Calculated properties

MgCs2SiTeSe3 (Cm) by PBEsol -> average distance from the Cs site to its 14 nearest neighbors 3.858 angstrom